First-principles data

## Co at the Ir(111)/TaN(0001) coincidence interface with N-terminated WC-type TaN, one solute per 1.02 nm² of interface, lattice-matched at 16:13 surface cells with a 13.9° twist, mismatch strain of 2.7% and 2.7% taken up by TaN
r2SCAN results
remark: not checked against measurements; an idealized interface, with no sites tried inside the TaN
ΔE_seg for the most stable segregation site, bulk Ir substitutional reference (negative = attractive): -0.58 eV

## phosphorus at the coincidence-lattice interface of iridium (111) with the aluminum-terminated (0001) face of α-phase Al2O3, most compressed Ir site, solute density 1/0.77 nm⁻², coincidence cell 3:1, twist 30°, ε(Al2O3) = -1.1%, -1.1%
r2SCAN results
remark: not checked against measurements; an idealized interface, with no sites tried inside the Al2O3; the cell's two interfaces act on each other across the thin layer
segregation energy relative to a substitutional site in bulk Ir (negative = favorable segregation): -0.50 eV

## W-doped Σ7 (321)[-111] symmetric tilt grain boundary in fcc Ir, one solute per 0.83 nm² of GB, occupying the most loosely packed Ir site
r2SCAN results
remark: this method missed its lab check
segregation energy relative to a substitutional site in bulk Ir (negative = favorable segregation): 0.09 eV

## interfacial Sn in the Ir(111)/Si3N4(0001) coincidence interface (beta polymorph of Si3N4), substituting on the most open Ir site, one solute atom per 1.60 nm², matched at 25:3 surface cells, rotated by 30°, Si3N4 strained by 3.2% and 3.2%
r2SCAN results
remark: not checked against measurements; an idealized interface, with no sites tried inside the Si3N4
segregation energy relative to a substitutional site in bulk Ir (negative = favorable segregation): -1.39 eV

## tungsten segregated at the Ir(111)∥TiN(001) coincidence interface, one solute per 1.02 nm² of interface, lattice-matched at 16:11 surface cells with a 4.3° twist, mismatch strain of 3.6% and 0.3% taken up by TiN
PBEsol results
remark: not checked against measurements; an idealized interface, with no sites tried inside the TiN
ΔE_seg for the most stable segregation site, bulk Ir substitutional reference (negative = attractive): -0.16 eV

## Mg at the coincidence interface of Ir(111) with O-terminated α-quartz SiO2(0001), one solute atom per 0.83 nm², matched at 13:4 surface cells, rotated by 13.9°, SiO2 strained by -0.4% and -0.4%
RPBE results
remark: not checked against measurements; an idealized interface, with no sites tried inside the SiO2; the partner has distorted; a lower, rearranged form isn't counted
ΔE_seg for the most stable segregation site, bulk Ir substitutional reference (negative = attractive): -2.57 eV